Neutral Yb(i) in orthorhombic CsYbCoS3 [Cmcm] (36-atom cell, from the pure elements) was studied in DFT-PBEsol (remark: doubtful), where its formation enthalpy equals -2.6 eV.

Within DFT-r2SCAN, neutral V(K) in monoclinic K2RuO2F4 [C2/m] (36-atom cell, from the pure elements) is found to have a formation enthalpy of 5.4 eV.

Within PET-OMat-S (machine-learned potential), a neutral Nb-on-V antisite (site 1 of 4) in ZrNb3V8 [P3m1] (36-atom cell, from the pure elements) is found to have a formation enthalpy of 0.3 eV.

Neutral V(Li) in monoclinic Li2MnF5 [C2/c] (32-atom cell, from the pure elements) was studied in DFT-PBEsol, where its formation enthalpy equals 3.8 eV.

Within DFT-r2SCAN, neutral V(W) (site 2 of 2) in orthorhombic zirconium tungstate (ZrW2O8) [Pmn21] (44-atom cell, from the pure elements) is found to have a formation enthalpy of 14.4 eV.

A neutral In-on-Ti antisite (next to 2 Hf, 4 In and 6 Ti) in Hf2Ti4In3 [C2/m] (27-atom cell, from the pure elements) was studied in DFT-r2SCAN, where its formation enthalpy equals -0.1 eV.

Within SG4, neutral Ag(La) (next to 3 Ag and 4 Ni) in monoclinic La2NiAg [P21/m] (32-atom cell, from the pure elements) (remark: doubtful: it includes the strain energy of another functional's geometry) is found to have a formation enthalpy of 1.2 eV.

Neutral O(i) in rhombohedral Ta2Fe3Co [R-3m] (24-atom cell, from the pure elements) was studied in DFT-HSE06 (remark: doubtful: it includes the strain energy of another functional's geometry), where its formation enthalpy equals -1.0 eV.

Within revTPSS, neutral V(Ta) in rhombohedral Be17Ta2 [R-3m] (38-atom cell, Be-rich) (remark: doubtful: it includes the strain energy of another functional's geometry) is found to have a formation enthalpy of 2.1 eV.

Within DFT-HSE06, neutral O(i) in rhombohedral CaMg3Bi3 [R-3] (28-atom cell, from the pure elements) (remark: doubtful: it includes the strain energy of another functional's geometry) is found to have a formation enthalpy of -3.8 eV.

Within DFT-r2SCAN, neutral V(Ti) in hexagonal Ti2PdN [P63/mmc] (32-atom cell, from the pure elements) is found to have a formation enthalpy of 3.0 eV.

Within DFT-PBEsol, a neutral Ta-on-Ni antisite in Ta3Ni2 [I4/mmm] (25-atom cell, Ta-rich) is found to have a formation enthalpy of 1.0 eV.

Within r²SCAN+SOC, neutral V(Zn) (next to 4 Te) in trigonal CdZn3S2Te2 [P3m1] (32-atom cell, from the pure elements) (remark: doubtful) is found to have a formation enthalpy of 2.1 eV.

Neutral V(Se) (site 1 of 3) in triclinic ZnGa2SSe3 [P1] (35-atom cell, from the pure elements) was studied in PET-OMat-S (machine-learned potential), where its formation enthalpy equals 2.4 eV.

Neutral V(Si) (site 2 of 7) in monoclinic Ir2Pt6GeSi7 [Pm] (32-atom cell, from the pure elements) was studied in DFT-r2SCAN, where its formation enthalpy equals 1.8 eV.

Within DFT-PBEsol, a neutral Au-on-Rh antisite in Sc3RhAu2 [P4/mmm] (24-atom cell, from the pure elements) is found to have a formation enthalpy of 0.4 eV.